First-principles data

crystal	space group	case	theory	remark	result
adsorbed Bi 2-mer on O-modified Ru(0001) (2×2 adlayer, θ = 1/4, hcp threefold sites)	-	most stable 3D or vertical isomer	r2SCAN+rVV10	the slab's magnetism may be an artefact	closest Bi···Bi contact within the cluster 2.83 angstrom; closest contact with a surface Ru atom 2.71 angstrom; Q_Bader of the cluster 0.30 e; net spin magnetisation of the cluster by Hirshfeld partitioning 1.4 μB; adhesion energy of the cluster to the support, without cluster relaxation energy (positive = attractive) 2.01 eV
hcp Ru(0001) / Mo-terminated A15 Mo3Al(001) junction	-	listed bottom to top, common cell with 15:4 surface unit cells, peak strain 1.7%, successive crystals' close-packed directions rotated 14°	RPBE	the same calculation in r2SCAN missed its lab check; an idealized interface; a lower structure may exist	adhesion work of Mo3Al atop Ru 4.12 J/m2
C1 W1	P-6m2	vacancy-mediated Ag diffusion, substitutional on the W site, paired with V_W	RPBE on r2SCAN geometries	not checked against measurements; activation energies built on it missed their lab check	activation energy for migration within the (001) plane 3.93 eV; upper bound on the migration barrier for three-dimensional diffusion 4.32 eV; E_saddle,max (solute hops) − E_min (solute–vacancy pair) 2.56 eV
Mo	Im-3m	interstitial boron atom at the 71° 1/2⟨111⟩ dislocation (mixed character), b = 1/2⟨111⟩, ξ ∥ ⟨111⟩, (110) glide plane, defect repeated periodically every 8.1 Å along the line	GGA-PBEsol	-	B nearest-neighbour distance in bulk 1.98 angstrom; Löwdin charge of B in the bulk -0.86 e
bare Cu(111) surface	-	MoO2Cl2 adsorbed on a full inhibitor layer of 3-hexyne (bound by hexyne → C6H9* + ½ H2; 2.7 per nm²), less one molecule per cell,, in-plane cell area 1.48 nm²	r2SCAN+rVV10	-	minimum Cl(molecule)–Cu(surface) distance 2.44 angstrom; minimum Mo(molecule)–Cu(surface) distance 2.69 angstrom; h(Mo) of the precursor above the uppermost heavy atom of the unperturbed layer -1.1 angstrom; Bader net charge of the adsorbate -1.01 e
the first transition state in the aqueous cleavage of the Ge-S bond of Ge(OH)3-SGeH3 (a cluster model of sulfur-passivated germanium) by HF	-	3 further explicit waters, etchant at 1 mol/L, associative path; at this point: Ge-F forms	ωB97M-V/SMD//B3LYP-D4	-	bond order (Wiberg) of the Ge–S linkage to the departing fragment 1; IAO partial charge of the central Ge 1.50 e; q_IAO(leaving S) -0.43 e; Wiberg bond order of the Ge–F bond being formed 0.13
fluorinated (10-10) facet of wurtzite-phase ZnO carrying 11.9 F per square nanometre	-	ligand transfer F* + CCl4 → Cl* + CFCl3, which hands Cl to a top Zn atom (originally bonded to 4 F and 1 O), 1.34 nm² slab cell	ωB97M-V//r2SCAN+rVV10	not checked against measurements; the surface is metastable, as it has a lower form	reaction energy ΔE = E(separated products) − E(separated reactants), lowest-energy surface structure found -0.79 eV
amorphous Al2O3 (7.2 F nm⁻²)	-	ligand transfer F* + SiCl3(CH3) → Cl* + SiFCl2(CH3), which hands Cl to a top Al atom (originally bonded to 2 O and 2 F), 1.11 nm² slab cell	ωB97M-V//r2SCAN+rVV10	r2SCAN+rVV10 missed its lab check on barriers; one patch of a glass that a learned potential made; the barrier may be largely the molecule's release from another site; the surface is metastable, as it has a lower form	forward activation barrier starting from the adsorbed reactant 0.72 eV; transition-state energy relative to the separated reactants -0.01 eV; barrier for the reverse step, starting from the adsorbed products 0.78 eV; overall energy barrier, desorption included (largest energy rise from any state to any later state) 0.72 eV
reaction 31 Ni(Me-amd)2(g) + 12 SiH4(g) → Ni31Si12(s) + 62 CH3NC(CH3)NCH2(g) + 55 H2(g)	-	Me-amd: N,N'-dimethylacetamidinate	RPBE//rev-vdW-DF2	this method missed its lab check, putting depositions too far uphill	ΔEel for the reaction 25.83 eV; Gibbs free energy of reaction at 200 °C and 1 bar partial pressure of each gas -33.96 eV; Gibbs free energy of reaction at 300 °C and 1 bar partial pressure of each gas -44.23 eV; Gibbs free energy of reaction at 400 °C and 1 bar partial pressure of each gas -54.62 eV
α-cristobalite SiO2(101) surface with a single-silanol density of 4.9 nm⁻²	-	reaction O-Sn(NMe2)3* + OH → O-Sn(NMe2)2(OH)* + NMe2 (ligand's substitution by a radical; following O-H* + Sn(NMe2)4 → O-Sn(NMe2)3* + HNMe2; the grafted Sn is bonded to one O of the surface), in-plane supercell area 1.63 nm²	ωB97M-V//r2SCAN+rVV10 with a CCSD(T) cluster correction	not checked against measurements; an electron probably moves on adsorption; the saddle may be that of another motion; the surface has already gained unpaired spins	surface reaction barrier from the adsorbed reactant, E_act 0.28 eV; overall activation energy, largest rise from any state to a later one, with desorption included 0.77 eV
amorphous InGaZnO4	-	O atom (bonded to 2 In and 1 Zn; 3.34 Å from the defect) at an O vacancy holding two H (charge 0; as one H on metal and a hydroxyl; the missing O was bonded to 3 In; nearest metals In at 2.0 Å, In at 2.1 Å, In at 2.3 Å, Zn at 3.0 Å and Zn at 3.2 Å)	HSE06 on r2SCAN geometries	such values missed their lab check; a learned potential made the glass; it may ionize in a larger cell; includes a lasting rearrangement of the glass	¹⁷O C_Q 3.57 MHz
gas-phase dissociative ionization e⁻ + GaMe2(OiPr) → GaMe(OiPr)⁺ + CH3 + 2 e⁻	-	-	CCSD(T)//ωB97X-D3(BJ)	not checked against measurements	0 K thermochemical threshold energy 9.60 eV
one K atom on a substrate-free GaSe single layer with an isolated Se vacancy in the uppermost Se plane	-	adsorbed from above	r2SCAN+rVV10	-	net atomic charge of K from Bader analysis 0.88 e; Hirshfeld atomic spin moment, K 0.01 μB; net spin moment 1 μB; r_min(K–Se) 3.35 angstrom; r_min(K–Ga) 3.54 angstrom
(0001) surface of β-Si3N4 bearing 6.0 NH2 and 6.0 NH per square nanometer	-	band of the antisymmetric N-H stretch of weakly hydrogen-bonded NH2 bonded to Si (5 modes per cell) at the reacting site after the step N-H* + MoCl5 → N-MoCl4* + HCl, 1.5 nm² per periodic cell	rev-vdW-DF2	such values missed their lab check in r2SCAN+rVV10; the product may have lower forms	intensity-weighted band center in the harmonic approximation 3493 1/cm
the (111) twin boundary in β-Ga2O3	-	-	HSE06 hybrid DFT	from thin grains and few k-points, so it can be tenths of an eV off; the two grains' band edges are offset, which narrows the gap	calculated band-gap energy 3.98 eV; highest occupied level relative to the bulk VBM -0.02 eV; lowest empty level relative to the bottom of the bulk conduction band -0.16 eV
amorphous In-Zn mixed oxide with a molar In-to-Zn ratio of 5:1	-	Zn atom (bonded to 5 O; 2.87 Å from the defect) at an O vacancy holding one H (charge -1; as H on metal; the missing O was bonded to 3 In; nearest metals In at 1.9 Å, In at 2.0 Å, In at 2.4 Å, In at 2.7 Å and Zn at 4.0 Å)	LAK on r2SCAN geometries	such values missed their lab check; a learned potential made the glass; the structure isn't a minimum in HSE06; it may ionize in a larger cell; metals trap two of the electrons, and in HSE06 such forms are almost never as stable as charge +1	QCC C_Q for Zn-67 34.7 MHz